Formula, Symmetry, System, Method, Remark, Hole effective mass m_h* harmonically averaged over directions [m₀]
CsK2NaAu2As2, Pm, -, DFT-PBEsol, doubtful, 1.637
HfS2, R-3m, "2D slab, 1L nanosheet", mTASK, -, 0.293